Calculated properties

At the PBE+D3 level, a sheet of BiSbI6 in R3 (3 layers) (remark: doubtful: the result may have an error that comes from the set-up or the analysis) shows a conduction-band effective mass of 0.37 m₀.
According to rev-vdW-DF2, Ge4SSeTe2 in Pm has a conduction-band effective mass of 0.22 m₀.
According to DFT (LDA), Mg2ZnHgSTe3 in Pmm2 has a conduction-band effective mass of 0.11 m₀.
According to vdW-DF2, MoO6W in Pmn21 has a conduction-band effective mass of 0.86 m₀.
At the GLLB-SC level, zinc-blende InP shows a conduction-band effective mass of 0.08 m₀. In the lab, it shows an electron mass of 0.078 m_e (298 K).
At the RPBE level, Mg3O12Si2Sn2Zn in R3 shows a conduction-band effective mass of 0.34 m₀.
According to DFT-PBE, GaH2O4Y in Pm has a conduction-band effective mass of 0.39 m₀.
According to SCAN, Ge3Sb2Se3Te3 in Cm has a conduction-band effective mass of 0.18 m₀.